crystal & system & theory & remark & log10 of the relative uptake rate on W(110) versus SiO2 at 150 °C & log10 of the relative uptake rate on W(110) versus SiO2 at 250 °C & log10 of the relative uptake rate on W(110) versus SiO2 at 350 °C \\
\hline
clean W(110) vs. amorphous SiO2 with 4.1 OH/nm² & initial uptake of (cyclopentadienyl)tris(dimethylamido)hafnium after the inhibitor N,N-dimethylaniline (100 Pa; a layer with a one-molecule gap in each cell wherever it stays), at 10 Pa precursor & transition-state theory on rev-vdW-DF2//r²SCAN+rVV10 (no better than guessing on published processes) & this method missed its lab check on sticking probabilities; first steps on ideal surfaces, not a film's selectivity; one patch of a glass that a learned potential made; the slab has a lower form; this approach missed its lab check on selectivity & 0.0 & 0.0 & -0.4 \\